According to BEEF-vdW on rev-vdW-DF2 geometries, an ordered monolayer of the thiol C12H23F3S (R-SH → RS* + ½ H2, R = 12,12,12-trifluorododecyl) on pristine (111) facet of Ir (remark: this kind of calculation missed its lab check) has a most favourable monolayer density in terms of energy per molecule (of 3.14, 3.93 and 4.49) of 3.93 molecules/nm².